Computed values

## amorphous InZnO_x (In/Zn = 1/2), O atom (bonded to 2 In and 2 Zn; to 1 In and 3 Zn without the defect; 2.56 Å from the defect) at interstitial H (charge +1; as a hydroxyl; nearest metals Zn at 2.3 Å, Zn at 2.4 Å, Zn at 2.5 Å, In at 2.6 Å and Zn at 2.7 Å)
LAK on r2SCAN geometries results
remark: such values missed their lab check; a learned potential made the glass; includes a lasting rearrangement of the glass; the sign means little, as η is near 1
C_Q(¹⁷O): 0.97 MHz

## amorphous InGaO_x (In/Ga = 1/2), O atom (bonded to 3 Ga at 1.85 to 1.91 Å), pristine structure from quench run 7
r2SCAN with semicore states results
remark: such values missed their lab check; a learned potential made the glass
C_Q(¹⁷O): 5.61 MHz

## amorphous GaZnO_x (Ga/Zn = 5/1), O atom (bonded to 2 Ga and 1 Zn; 2.88 Å from the defect) (the lower in coupling of 2 such) at an O vacancy with one H 4.0 Å away (charge +1; as H on metal; the missing O was bonded to 3 Ga; the metals nearest to the vacant site are Ga at 1.7 Å, Ga at 2.1 Å, Ga at 2.4 Å, Ga at 3.0 Å and Ga at 3.4 Å)
HSE06 on r2SCAN geometries results
remark: such values missed their lab check; a learned potential made the glass; includes a lasting rearrangement of the glass; the sign means little, as η is near 1
C_Q(¹⁷O): -4.39 MHz

## amorphous GaZnO_x (Ga/Zn = 2/1), O atom (bonded to 3 Ga at 1.86 to 1.89 Å), pristine structure from quench run 7
LAK on r2SCAN geometries results
remark: such values missed their lab check; a learned potential made the glass
C_Q(¹⁷O): 5.42 MHz

## amorphous InGaO_x (In/Ga = 3/1), O atom (of a hydroxyl; neighbours Ga at 2.11 Å (which has 6 O), In at 2.27 Å (6 O), In at 2.57 Å (6 O); H at 0.974 Å; 0.97 Å from the defect) at interstitial H (charge +1; as a hydroxyl; nearest metals Ga at 2.4 Å, In at 2.6 Å, In at 2.7 Å, In at 2.8 Å and In at 3.1 Å)
LAK on r2SCAN geometries results
remark: such values missed their lab check; a learned potential made the glass
C_Q(¹⁷O): -6.17 MHz
EFG tensor asymmetry: 0.29

## amorphous InGaO_x (In/Ga = 1/5), O atom (bonded to 1 In and 2 Ga; 3.88 Å from the defect) at an O vacancy (charge +2; the missing O was bonded to 1 In and 2 Ga; nearest metals Ga at 1.9 Å, In at 2.2 Å, Ga at 2.3 Å, Ga at 3.2 Å and Ga at 3.3 Å)
LAK on r2SCAN geometries results
remark: such values missed their lab check; a learned potential made the glass
C_Q(¹⁷O): 5.03 MHz

## amorphous In-Ga oxide (In:Ga = 2:1), O atom (of a hydroxyl; neighbours In at 2.15 Å (which has 5 O), In at 2.20 Å (6 O), In at 2.25 Å (6 O); H at 0.986 Å; 0.99 Å from the defect) at interstitial H (charge +1; as a hydroxyl; nearest metals In at 2.5 Å, In at 2.7 Å, Ga at 2.7 Å, In at 2.7 Å and In at 2.9 Å)
LAK on r2SCAN geometries results
remark: such values missed their lab check; a learned potential made the glass
C_Q(¹⁷O): -5.50 MHz
EFG tensor asymmetry: 0.25

## amorphous In-Zn oxide (In:Zn = 1:5), O atom (bonded to 1 In and 3 Zn; 2.91 Å from the defect) at an O vacancy (charge +2; the missing O was bonded to 1 In and 3 Zn; nearest metals Zn at 2.0 Å, Zn at 2.2 Å, Zn at 2.5 Å, In at 2.6 Å and In at 3.3 Å)
HSE06 on r2SCAN geometries results
remark: such values missed their lab check; a learned potential made the glass
C_Q(¹⁷O): 2.53 MHz

## amorphous 1:2:1 indium-gallium-zinc oxide, O atom (bonded to 3 In and 1 Zn; 3.99 Å from the defect) at interstitial H (charge +1; as a hydroxyl; nearest metals Ga at 2.3 Å, Ga at 2.6 Å, In at 2.7 Å, Ga at 2.8 Å and In at 3.0 Å)
HSE06 on r2SCAN geometries results
remark: such values missed their lab check; a learned potential made the glass
C_Q(¹⁷O): 2.99 MHz

## amorphous In-Zn oxide (In:Zn = 1:1), O atom (bonded to 2 In and 2 Zn; 2.93 Å from the defect) at interstitial H (charge -1; as a hydroxyl; nearest metals Zn at 2.5 Å, Zn at 2.7 Å, In at 2.8 Å, In at 2.8 Å and In at 3.0 Å)
HSE06 on r2SCAN geometries results
remark: such values missed their lab check; a learned potential made the glass; it may ionize in a larger cell; metals trap two of the electrons, and in HSE06 such forms are almost never as stable as charge +1
C_Q(¹⁷O): -3.32 MHz

## amorphous 2:1:3 indium-gallium-zinc oxide, O atom (bonded to 2 In and 2 Zn at 2.04 to 2.20 Å), pristine structure from quench run 5
r2SCAN with semicore states results
remark: such values missed their lab check; a learned potential made the glass
C_Q(¹⁷O): -2.84 MHz

## amorphous GaZnO_x (Ga/Zn = 1/2), O atom (bonded to 1 Ga and 3 Zn; 2.62 Å from the defect) at an O vacancy holding one H (charge -1; as H on metal; the missing O was bonded to 1 Ga and 2 Zn; nearest metals Zn at 1.5 Å, Ga at 1.6 Å, Zn at 1.9 Å, Ga at 3.2 Å and Zn at 3.2 Å)
LAK on r2SCAN geometries results
remark: such values missed their lab check; a learned potential made the glass; metals trap two of the electrons, and in HSE06 such forms are almost never as stable as charge +1
C_Q(¹⁷O): -2.15 MHz

## amorphous InGaZnO4, O atom (bonded to 1 In, 1 Ga and 2 Zn; 3.46 Å from the defect) at an O vacancy with one H 4.2 Å away (charge -1; as H on metal; the missing O was bonded to 2 In, 1 Ga and 1 Zn; the metals nearest to the vacant site are In at 1.6 Å, In at 2.0 Å, Zn at 2.2 Å, Ga at 3.3 Å and Ga at 3.4 Å)
LAK on r2SCAN geometries results
remark: such values missed their lab check; a learned potential made the glass; metals trap two of the electrons, and in HSE06 such forms are almost never as stable as charge +1
C_Q(¹⁷O): -3.73 MHz

## amorphous 1:3:6 indium-gallium-zinc oxide, O atom (bonded to 4 Zn; 3.92 Å from the defect) at interstitial H (charge +1; as a hydroxyl; nearest metals Ga at 2.2 Å, Zn at 2.3 Å, Zn at 2.3 Å, Zn at 2.7 Å and Zn at 2.8 Å)
HSE06 on r2SCAN geometries results
remark: such values missed their lab check; a learned potential made the glass; includes a lasting rearrangement of the glass
C_Q(¹⁷O): -3.01 MHz

## amorphous Ga2O3, O atom (bonded to 3 Ga at 1.84 to 1.94 Å) (the 2nd highest in coupling of 3 such), pristine structure from quench run 7
LAK on r2SCAN geometries results
remark: such values missed their lab check; a learned potential made the glass
C_Q(¹⁷O): 5.87 MHz

## amorphous 10:1:1 indium-gallium-zinc oxide, O atom (bonded to 3 In and 1 Ga at 1.84 to 2.36 Å), pristine structure from quench run 7
LAK on r2SCAN geometries results
remark: such values missed their lab check; a learned potential made the glass
C_Q(¹⁷O): -2.11 MHz

## amorphous 3:2:1 indium-gallium-zinc oxide, O atom (bonded to 1 In, 1 Ga and 1 Zn; 3.43 Å from the defect) at an O vacancy (charge 0; the missing O was bonded to 1 In and 2 Ga; nearest metals Ga at 1.5 Å, Ga at 1.7 Å, In at 2.7 Å, Ga at 3.3 Å and Zn at 3.6 Å)
HSE06 on r2SCAN geometries results
remark: such values missed their lab check; a learned potential made the glass
C_Q(¹⁷O): 4.34 MHz

## amorphous 1:1:2 indium-gallium-zinc oxide, O atom (bonded to 1 In and 3 Zn; 3.02 Å from the defect) at an O vacancy holding one H (charge -1; as H on metal; the missing O was bonded to 1 In, 1 Ga and 2 Zn; nearest metals In at 2.0 Å, Zn at 2.0 Å, Zn at 2.1 Å, Ga at 2.2 Å and Zn at 3.4 Å)
r2SCAN results
remark: such values missed their lab check; a learned potential made the glass; metals trap two of the electrons, and in HSE06 such forms are almost never as stable as charge +1
C_Q(¹⁷O): 4.08 MHz
EFG tensor asymmetry: 0.12

## amorphous GaZnO_x (Ga/Zn = 1/5), O atom (bonded to 2 Ga and 1 Zn; 2.43 Å from the defect) at interstitial H (charge -1; as a hydroxyl; nearest metals Ga at 2.4 Å, Zn at 2.4 Å, Zn at 2.8 Å, Zn at 3.0 Å and Zn at 3.1 Å)
HSE06 on r2SCAN geometries results
remark: such values missed their lab check; a learned potential made the glass; metals trap two of the electrons, and in HSE06 such forms are almost never as stable as charge +1; includes a lasting rearrangement of the glass
C_Q(¹⁷O): 5.28 MHz

## amorphous GaZnO_x (Ga/Zn = 1/1), O atom (bonded to 3 Ga and 1 Zn at 1.83 to 2.20 Å), pristine structure from quench run 6
LAK on r2SCAN geometries results
remark: such values missed their lab check; a learned potential made the glass
C_Q(¹⁷O): -2.99 MHz

## amorphous InZnO_x (In/Zn = 1/3), O atom (bonded to 1 In and 3 Zn; 3.25 Å from the defect) (the higher in coupling of 2 such) at an O vacancy holding one H (charge +1; as H on metal; the missing O was bonded to 1 In and 3 Zn; nearest metals Zn at 2.0 Å, Zn at 2.1 Å, In at 2.4 Å, Zn at 2.8 Å and Zn at 3.4 Å)
r2SCAN results
remark: such values missed their lab check; a learned potential made the glass
C_Q(¹⁷O): 3.28 MHz
EFG tensor asymmetry: 0.24

## amorphous 5:1:6 indium-gallium-zinc oxide, O atom (bonded to 2 In and 2 Zn at 2.08 to 2.14 Å), pristine structure from quench run 5
LAK on r2SCAN geometries results
remark: such values missed their lab check; a learned potential made the glass
C_Q(¹⁷O): 3.67 MHz

## amorphous 2:3:1 indium-gallium-zinc oxide, O atom (neighbours Ga at 1.84 Å (which has 4 O), Ga at 1.87 Å (4 O), In at 2.17 Å (5 O); 2.86 Å from the defect) at an O vacancy (charge +2; the missing O was bonded to 2 Ga and 1 Zn; nearest metals Zn at 2.2 Å, In at 2.5 Å, Ga at 2.7 Å, Ga at 3.0 Å and Zn at 3.2 Å)
r2SCAN results
remark: such values missed their lab check; a learned potential made the glass
C_Q(¹⁷O): 5.27 MHz
EFG tensor asymmetry: 0.41

## amorphous 1:4:1 indium-gallium-zinc oxide, O atom (bonded to 1 In and 2 Ga; 3.17 Å from the defect) at an O vacancy (charge +2; the missing O was bonded to 1 In and 2 Ga; nearest metals In at 1.8 Å, Ga at 2.2 Å, Ga at 2.5 Å, In at 3.2 Å and Ga at 3.5 Å)
r2SCAN results
remark: such values missed their lab check; a learned potential made the glass; includes a lasting rearrangement of the glass
C_Q(¹⁷O): 6.06 MHz
EFG tensor asymmetry: 0.10

## amorphous 1:1:4 indium-gallium-zinc oxide, O atom (bonded to 1 Ga and 2 Zn at 1.86 to 1.95 Å), pristine structure from quench run 5
r2SCAN with semicore states results
remark: such values missed their lab check; a learned potential made the glass
C_Q(¹⁷O): 5.70 MHz

## amorphous InZnO_x (In/Zn = 5/1), O atom (bonded to 3 In; 1.91 Å from the defect) at interstitial H (charge +1; as a hydroxyl; nearest metals In at 2.4 Å, In at 2.6 Å, Zn at 2.8 Å, In at 2.8 Å and In at 2.8 Å)
LAK on r2SCAN geometries results
remark: such values missed their lab check; a learned potential made the glass
C_Q(¹⁷O): -1.73 MHz

## amorphous 5:1:3 indium-gallium-zinc oxide, O atom (bonded to 4 In; 3.46 Å from the defect) at an O vacancy holding one H (charge -1; as H on metal; the missing O was bonded to 2 In, 1 Ga and 1 Zn; nearest metals Ga at 1.8 Å, In at 2.1 Å, In at 2.2 Å, Zn at 2.2 Å and In at 3.5 Å)
r2SCAN results
remark: such values missed their lab check; a learned potential made the glass; it may ionize in a larger cell; metals trap two of the electrons, and in HSE06 such forms are almost never as stable as charge +1
C_Q(¹⁷O): -2.16 MHz
EFG tensor asymmetry: 0.73

## amorphous InGaO_x (In/Ga = 1/1), O atom (bonded to 2 In and 1 Ga; 3.15 Å from the defect) at interstitial H (charge -1; as a hydroxyl; nearest metals Ga at 2.6 Å, In at 2.6 Å, In at 2.6 Å, Ga at 3.1 Å and In at 3.2 Å)
HSE06 on r2SCAN geometries results
remark: such values missed their lab check; a learned potential made the glass; it may ionize in a larger cell; metals trap two of the electrons, and in HSE06 such forms are almost never as stable as charge +1; includes a lasting rearrangement of the glass
C_Q(¹⁷O): 3.48 MHz

## amorphous 3:1:2 indium-gallium-zinc oxide, O atom (bonded to 2 In and 1 Zn; 2.62 Å from the defect) at an O vacancy (charge 0; the missing O was bonded to 2 In, 1 Ga and 1 Zn; nearest metals In at 1.7 Å, Ga at 1.8 Å, In at 2.7 Å, Zn at 2.7 Å and Ga at 3.6 Å)
HSE06 on r2SCAN geometries results
remark: such values missed their lab check; a learned potential made the glass
C_Q(¹⁷O): 4.48 MHz

## amorphous In2O3, O atom (bonded to 3 In; 2.32 Å from the defect) at an O vacancy holding two H (charge +2; as one H on metal and a hydroxyl; the missing O was bonded to 4 In; nearest metals In at 2.1 Å, In at 2.1 Å, In at 2.4 Å, In at 2.6 Å and In at 3.5 Å)
r2SCAN results
remark: such values missed their lab check; a learned potential made the glass
C_Q(¹⁷O): 5.44 MHz
EFG tensor asymmetry: 0.20

## amorphous 3:1:1 indium-gallium-zinc oxide, O atom (bonded to 4 In; 3.98 Å from the defect) at an O vacancy (charge 0; the missing O was bonded to 2 In and 2 Zn; nearest metals Zn at 1.6 Å, Zn at 1.8 Å, In at 1.8 Å, In at 2.5 Å and Zn at 3.7 Å)
HSE06 on r2SCAN geometries results
remark: such values missed their lab check; a learned potential made the glass
C_Q(¹⁷O): 2.80 MHz